KAsO2 (space group Pbcm, #57), n-type conduction by r²SCAN + SOC → thermoelectric power at 600 K and a carrier density of 1e+18 cm⁻³ -792 uV/K, thermoelectric power at 600 K and a carrier density of 1e+19 cm⁻³ -594 uV/K, thermoelectric power at 600 K and a carrier density of 1e+20 cm⁻³ -396 uV/K, thermoelectric power at 600 K and a carrier density of 1e+21 cm⁻³ -205 uV/K
ordered Hg0.5Zn0.5S (space group P-4m2, #115), n-type conduction by HSE06 + SOC → thermoelectric power at 600 K and a carrier density of 1e+18 cm⁻³ -338 uV/K, thermoelectric power at 600 K and a carrier density of 1e+19 cm⁻³ -158 uV/K, thermoelectric power at 600 K and a carrier density of 1e+20 cm⁻³ -49 uV/K
half-Heusler HoNiSb, positive charge carriers (holes) by HSE06 → thermoelectric power at 600 K and a carrier density of 1e+18 cm⁻³ 236 uV/K, thermoelectric power at 600 K and a carrier density of 1e+19 cm⁻³ 325 uV/K, thermoelectric power at 600 K and a carrier density of 1e+20 cm⁻³ 156 uV/K, thermoelectric power at 600 K and a carrier density of 1e+21 cm⁻³ 46 uV/K
La2N2S (space group C2/c, #15), n-type conduction by r²SCAN + SOC (remark: The undoped crystal's own electrons and holes change the coefficient by 10 μV/K or more up to 10¹⁹ per cm³ at 900 K, and the second set's often at heavier doping and lower temperature too. Those values hang on the gap, and on giving electrons and holes the same relaxation time. r2SCAN usually makes a gap too narrow. HSE06 gives these bands a gap of 1.26 eV) → thermoelectric power at 600 K and a carrier density of 1e+18 cm⁻³ -677 uV/K, thermoelectric power at 600 K and a carrier density of 1e+19 cm⁻³ -488 uV/K, thermoelectric power at 600 K and a carrier density of 1e+20 cm⁻³ -302 uV/K, thermoelectric power at 600 K and a carrier density of 1e+21 cm⁻³ -139 uV/K
TiIrZnAl (space group F-43m, #216), positive charge carriers (holes) by HSE06 + SOC → thermoelectric power at 600 K and a carrier density of 1e+18 cm⁻³ 620 uV/K, thermoelectric power at 600 K and a carrier density of 1e+19 cm⁻³ 510 uV/K, thermoelectric power at 600 K and a carrier density of 1e+20 cm⁻³ 319 uV/K, thermoelectric power at 600 K and a carrier density of 1e+21 cm⁻³ 165 uV/K
YAlWO6 (space group P-31c, #163), n-type conduction by HSE06 + SOC → thermoelectric power at 600 K and a carrier density of 1e+18 cm⁻³ -644 uV/K, thermoelectric power at 600 K and a carrier density of 1e+19 cm⁻³ -446 uV/K, thermoelectric power at 600 K and a carrier density of 1e+20 cm⁻³ -258 uV/K, thermoelectric power at 600 K and a carrier density of 1e+21 cm⁻³ -116 uV/K
PbS (space group Pnma, #62), n-type conduction by HSE06 + SOC → thermoelectric power at 600 K and a carrier density of 1e+18 cm⁻³ -560 uV/K, thermoelectric power at 600 K and a carrier density of 1e+19 cm⁻³ -365 uV/K, thermoelectric power at 600 K and a carrier density of 1e+20 cm⁻³ -190 uV/K, thermoelectric power at 600 K and a carrier density of 1e+21 cm⁻³ -95 uV/K
TlCu3Se2 (space group C2/m), electrons by HSE06 + SOC → thermoelectric power at 600 K and a carrier density of 1e+18 cm⁻³ -534 uV/K, thermoelectric power at 600 K and a carrier density of 1e+19 cm⁻³ -365 uV/K, thermoelectric power at 600 K and a carrier density of 1e+20 cm⁻³ -192 uV/K, thermoelectric power at 600 K and a carrier density of 1e+21 cm⁻³ -67 uV/K
SrBiF7 (space group P21/m, #11), positive charge carriers (holes) by HSE06 + SOC (remark: The holes are so heavy that they may hop rather than move in bands, which the calculation assumes) → thermoelectric power at 600 K and a carrier density of 1e+18 cm⁻³ 823 uV/K, thermoelectric power at 600 K and a carrier density of 1e+19 cm⁻³ 625 uV/K, thermoelectric power at 600 K and a carrier density of 1e+20 cm⁻³ 427 uV/K, thermoelectric power at 600 K and a carrier density of 1e+21 cm⁻³ 236 uV/K
CsCu3O2 (space group P-3m1, #164), n-type conduction by HSE06 + SOC → thermoelectric power at 600 K and a carrier density of 1e+18 cm⁻³ -654 uV/K, thermoelectric power at 600 K and a carrier density of 1e+19 cm⁻³ -456 uV/K, thermoelectric power at 600 K and a carrier density of 1e+20 cm⁻³ -266 uV/K, thermoelectric power at 600 K and a carrier density of 1e+21 cm⁻³ -111 uV/K
PdBr2 (space group C2/c, #15), n-type conduction by HSE06 + SOC → thermoelectric power at 600 K and a carrier density of 1e+18 cm⁻³ -639 uV/K, thermoelectric power at 600 K and a carrier density of 1e+19 cm⁻³ -442 uV/K, thermoelectric power at 600 K and a carrier density of 1e+20 cm⁻³ -252 uV/K, thermoelectric power at 600 K and a carrier density of 1e+21 cm⁻³ -107 uV/K
GaGeS (space group R-3m), holes by r²SCAN + SOC (remark: The undoped crystal's own electrons and holes change the coefficient by 10 μV/K or more up to 10¹⁸ per cm³ at 600 K and up to 10¹⁹ at 900 K, and the second set's often at heavier doping and lower temperature too. Those values, of which some even have their sign reversed, hang on the gap, and on giving electrons and holes the same relaxation time. r2SCAN usually makes a gap too narrow. HSE06 gives these bands a gap of 0.67 eV) → thermoelectric power at 600 K and a carrier density of 1e+18 cm⁻³ 201 uV/K, thermoelectric power at 600 K and a carrier density of 1e+19 cm⁻³ 286 uV/K, thermoelectric power at 600 K and a carrier density of 1e+20 cm⁻³ 131 uV/K